{"formula": "F-43m GaAs containing 8.1×10²⁰ cm⁻³ of Se_As defects (3.7% of As sites)", "case": "periodic dopants in the neutral charge state, lattice vectors of the r2SCAN-relaxed undoped host, spin-orbit effects omitted", "xc": "HSE06 on r2SCAN geometries", "remark": "not checked against measurements", "VBM shift upon doping, with host-core alignment [eV]": -0.084, "unfolded weight at the valence band edge Ev [%]": 98, "Se contribution to the valence band maximum [%]": 1.6, "conduction-band shift ΔEc relative to the undoped crystal, aligned at the host cores [eV]": -0.199, "unfolded weight at the conduction band edge Ec [%]": 86, "Se character at the bottom of the conduction band [%]": 4.5}